DFT results

| formula | symmetry | theory | result | experiment |
|---|---|---|---|---|
| hexagonal SrAl2O4 | P6_122 | DFT-r2SCAN | energy of formation -3.31 eV/atom | SrAl2O4 (SOL-A): formation enthalpy = -559.4 kcal/mol (298 K) |
| tetragonal Rb2EuMgSb2 | P-4m2 | r2SCAN+rVV10 | sizes of spin moments (with spin-orbit coupling, Eu) 6.83 μB | - |
| orthorhombic Gd2YNiPt2Sn3 | Amm2 | DFT-r2SCAN | net moment 0.00 μB/atom | - |
| rhombohedral ordered KI0.5Cl0.5 | R-3m | r2SCAN+SOC | r2SCAN gap with the coupling 4.15 eV | - |